r2SCAN meta-GGA gives RhIrIn2 (space group Pmmm) a ρ × λ (worst axis) of 23.3 ×10⁻¹⁶ Ω m².